Simulation summary

compound  system  theory  remark  Schottky barrier for electrons ΦBn (P away from the contact) [eV]  n-type SBH (polarization into the interface) [eV]  hole Schottky barrier height with polarization pointing away from the interface [eV]  hole barrier height for polarization directed toward the interface [eV]
short-circuited WN/wz-Al0.67Sc0.33N/WN heterostructure (W-terminated electrodes, all layers (0001)-oriented)  8 cation layers thick, ordered alloy with zigzag minority-cation chains, NiAs-type WN strained to match the film, abrupt interfaces, single domain  TASK on r2SCAN+rVV10 geometries  the same calculation in HSE06 missed its lab check  0.89  1.92  3.11  2.08
polar tetragonal (P4mm) KNbO3(001) slab between the (001) faces of two short-circuited aluminum electrodes  16 cation planes thick, ending in NbO2 below and KO above, fcc Al strained to fit the film, abrupt single-domain model, polarized toward the top interface  LDA on r2SCAN+rVV10 geometries  the same calculation in HSE06 missed its lab check; an electrode reconstructed; sensitive to the k-mesh; carriers spilled into the film in r2SCAN+rVV10, so barriers and fields reflect a pinned band edge, not the interface  -0.46  -0.36  1.97  1.88
(001)-oriented polar orthorhombic Hf0.5Zr0.5O2 (space group Pca2_1) between short-circuited (110)-oriented molybdenum electrodes  8 cation planes thick, ordered alloy, bcc Mo strained to fit the film, abrupt single-domain model, polarization counted from cubic fluorite, with 1/6 O removed for each outermost cation at its top interface, polarized toward the top interface  TASK on r2SCAN+rVV10 geometries  the same calculation in HSE06 missed its lab check  1.97  1.82  3.38  3.52
(001)-oriented polar orthorhombic Hf0.5Zr0.5O2 (space group Pca2_1) between short-circuited (110)-oriented tungsten electrodes  8 cation planes thick, ordered alloy, bcc W strained to fit the film, abrupt single-domain model, polarization counted from cubic fluorite, with Ti in place of all the outermost cations at its top interface, polarized away from the top interface  TASK on r2SCAN+rVV10 geometries  the same calculation in HSE06 missed its lab check  2.18  2.33  3.20  3.05